Calculated properties

At the GGA-PBE level, the (11-20) surface of HgSbTe2 in P-6m2 (5.2 Å film) shows a theoretical E_gap of 0.00 eV.
According to GGA-PBEsol, K4Ta2Sb2O11N in P4mm (middle pair) has a cell length a of 7.968 angstrom, a lattice constant c of 8.028 angstrom and a minimum distance between the two nitrogen atoms of 3.966 angstrom.